Simulation summary

Ga monomer on Co(0001)
functional: RPBE
distance to the nearest Co atom (at the easiest hop's saddle): 2.43 Å
height above the clean surface's outermost atom (at the easiest hop's saddle): 2.04 Å
Bader charge (at the easiest hop's saddle): 0.25 e
magnitude of its Hirshfeld spin moment (at the easiest hop's saddle): 0.10 μB